Computed values

When an O atom (bonded to 1 In, 1 Ga and 1 Zn at 1.86 to 2.15 Å) in low-density a-InGaZnO4 (ρ = 4.75 g/cm³) (quenched sample no. 1, free of defects) is calculated with HSE06 on r2SCAN geometries (remark: such values missed their lab check; a learned potential made the glass), the nuclear quadrupole coupling constant C_Q of ¹⁷O is -2.27 MHz.
We ran r2SCAN with semicore states on an O atom (bonded to 3 Ga at 1.84 to 2.26 Å) in a-Ga2O3 (quenched sample no. 4, free of defects) (remark: such values missed their lab check; a learned potential made the glass; the sign means little, as η is near 1) and found that its nuclear quadrupole coupling constant C_Q of ¹⁷O is -4.60 MHz.
When an O atom (bonded to 4 In; 2.66 Å from the defect) at interstitial H (charge -1; as H on metal; nearest metals Zn at 1.6 Å, In at 1.9 Å, In at 2.4 Å, In at 3.1 Å and In at 3.2 Å) in a-InGaZnO (In:Ga:Zn = 4:2:3) is calculated with r²SCAN (remark: such values missed their lab check; a learned potential made the glass; usually not the lowest form at this charge; includes a lasting rearrangement of the glass), the nuclear quadrupole coupling constant C_Q of ¹⁷O is -3.70 MHz and the quadrupolar asymmetry parameter η_Q is 0.04.
We ran HSE06 on r2SCAN geometries on an O atom (bonded to 3 Ga; 2.82 Å from the defect) at an O vacancy holding two H (charge +2; as one H on metal and a hydroxyl; the missing O was bonded to 1 In and 2 Ga; nearest metals Ga at 1.6 Å, In at 2.1 Å, Ga at 2.7 Å, Ga at 3.0 Å and In at 3.2 Å) in amorphous indium-gallium oxide (1:1 In:Ga) (remark: such values missed their lab check; a learned potential made the glass) and found that its nuclear quadrupole coupling constant C_Q of ¹⁷O is 6.40 MHz.
We ran HSE06 on r2SCAN geometries on an O atom (bonded to 1 In, 1 Ga and 1 Zn; 2.85 Å from the defect) at interstitial H (charge -1; as H on metal; nearest metals Ga at 1.7 Å, Zn at 1.7 Å, Ga at 2.5 Å, Zn at 2.7 Å and Ga at 3.0 Å) in amorphous In-Ga-Zn oxide (In:Ga:Zn = 1:2:1) (remark: such values missed their lab check; a learned potential made the glass; usually not the lowest form at this charge; includes a lasting rearrangement of the glass) and found that its nuclear quadrupole coupling constant C_Q of ¹⁷O is 6.13 MHz.
We ran LAK on r2SCAN geometries on an O atom (bonded to 3 In; 3.40 Å from the defect) at an O vacancy holding one H (charge -1; as H on metal; the missing O was bonded to 3 In; nearest metals In at 1.4 Å, In at 1.9 Å, In at 2.3 Å, In at 3.1 Å and In at 3.8 Å) in amorphous In2O3 (remark: such values missed their lab check; a learned potential made the glass; metals trap two of the electrons, and in HSE06 such forms are almost never as stable as charge +1) and found that its nuclear quadrupole coupling constant C_Q of ¹⁷O is 5.07 MHz.
When an O atom (bonded to 3 In and 1 Ga; 2.65 Å from the defect) at an O vacancy holding one H (charge -1; as H on metal; the missing O was bonded to 3 In and 1 Zn; nearest metals Ga at 1.7 Å, In at 1.7 Å, In at 2.5 Å, In at 2.9 Å and Zn at 3.2 Å) in a-InGaZnO (In:Ga:Zn = 4:1:1) is calculated with LAK on r2SCAN geometries (remark: such values missed their lab check; a learned potential made the glass; metals trap two of the electrons, and in HSE06 such forms are almost never as stable as charge +1), the nuclear quadrupole coupling constant C_Q of ¹⁷O is 2.42 MHz.
When an O atom (bonded to 4 In at 2.10 to 2.52 Å) in a-InGaZnO (In:Ga:Zn = 10:1:1) (quenched sample no. 3, free of defects) is calculated with LAK on r2SCAN geometries (remark: such values missed their lab check; a learned potential made the glass), the nuclear quadrupole coupling constant C_Q of ¹⁷O is 2.57 MHz.
We ran LAK on r2SCAN geometries on an O atom (bonded to 2 Ga and 1 Zn; 3.56 Å from the defect) at interstitial H (charge -1; as a hydroxyl; nearest metals Zn at 2.4 Å, Ga at 2.6 Å, Ga at 2.7 Å, Zn at 3.0 Å and Ga at 3.0 Å) in a-InGaZnO (In:Ga:Zn = 1:1:2) (remark: such values missed their lab check; a learned potential made the glass; metals trap two of the electrons, and in HSE06 such forms are almost never as stable as charge +1) and found that its nuclear quadrupole coupling constant C_Q of ¹⁷O is 5.12 MHz.
When an O atom (bonded to 2 Ga and 1 Zn at 1.87 to 2.05 Å) in a-InGaZnO (In:Ga:Zn = 2:1:1) (quenched sample no. 4, free of defects) is calculated with HSE06 on r2SCAN geometries (remark: such values missed their lab check; a learned potential made the glass), the nuclear quadrupole coupling constant C_Q of ¹⁷O is 4.88 MHz.
We ran r²SCAN on an O atom (bonded to 4 In; 4.00 Å from the defect) at interstitial H (charge -1; as a hydroxyl; nearest metals In at 2.6 Å, Zn at 2.7 Å, In at 2.7 Å, In at 2.7 Å and Zn at 2.8 Å) in amorphous indium-zinc oxide (2:1 In:Zn) (remark: such values missed their lab check; a learned potential made the glass; it may ionize in a larger cell; metals trap two of the electrons, and in HSE06 such forms are almost never as stable as charge +1) and found that its nuclear quadrupole coupling constant C_Q of ¹⁷O is -2.29 MHz and its quadrupolar asymmetry parameter η_Q is 0.79.
When an O atom (bonded to 4 Zn; 3.58 Å from the defect) at interstitial H (charge -1; as a hydroxyl; nearest metals Ga at 2.4 Å, Zn at 2.5 Å, Zn at 2.5 Å, Zn at 2.6 Å and Zn at 3.0 Å) in amorphous Ga-Zn oxide (Ga:Zn = 1:5) is calculated with HSE06 on r2SCAN geometries (remark: such values missed their lab check; a learned potential made the glass; it may ionize in a larger cell; metals trap two of the electrons, and in HSE06 such forms are almost never as stable as charge +1; includes a lasting rearrangement of the glass), the nuclear quadrupole coupling constant C_Q of ¹⁷O is 1.83 MHz.
When an O atom (bonded to 2 In and 1 Ga; 3.83 Å from the defect) at interstitial H (charge +1; as a hydroxyl; nearest metals Ga at 2.3 Å, In at 2.6 Å, In at 2.8 Å, In at 3.0 Å and In at 3.0 Å) in amorphous indium-gallium oxide (3:1 In:Ga) is calculated with HSE06 on r2SCAN geometries (remark: such values missed their lab check; a learned potential made the glass), the nuclear quadrupole coupling constant C_Q of ¹⁷O is 5.49 MHz.
We ran HSE06 on r2SCAN geometries on an O atom (bonded to 2 Ga and 1 Zn; 3.50 Å from the defect) at an O vacancy holding two H (charge 0; as two H on metals; the missing O was bonded to 2 Ga and 1 Zn; nearest metals Ga at 1.9 Å, Ga at 2.0 Å, Zn at 2.2 Å, Ga at 3.1 Å and Ga at 3.2 Å) in amorphous In-Ga-Zn oxide (In:Ga:Zn = 1:3:2) (remark: such values missed their lab check; a learned potential made the glass) and found that its nuclear quadrupole coupling constant C_Q of ¹⁷O is 4.67 MHz.
When an O atom (bonded to 2 Ga and 2 Zn; 2.65 Å from the defect) at an O vacancy holding two H (charge +2; as one H on metal and a hydroxyl; the missing O was bonded to 1 In and 2 Ga; nearest metals Ga at 2.0 Å, In at 2.0 Å, Ga at 2.5 Å, Zn at 3.5 Å and Ga at 3.5 Å) in a-InGaZnO (In:Ga:Zn = 2:3:1) is calculated with HSE06 on r2SCAN geometries (remark: such values missed their lab check; a learned potential made the glass), the nuclear quadrupole coupling constant C_Q of ¹⁷O is -1.98 MHz.
We ran HSE06 on r2SCAN geometries on an O atom (bonded to 4 In; 2.60 Å from the defect) at an O vacancy holding one H (charge -1; as H on metal; the missing O was bonded to 4 In; nearest metals In at 1.9 Å, In at 2.0 Å, In at 2.3 Å, In at 2.3 Å and Ga at 3.5 Å) in amorphous In-Ga-Zn oxide (In:Ga:Zn = 3:1:2) (remark: such values missed their lab check; a learned potential made the glass; metals trap two of the electrons, and in HSE06 such forms are almost never as stable as charge +1; the sign means little, as η is near 1) and found that its nuclear quadrupole coupling constant C_Q of ¹⁷O is -1.95 MHz.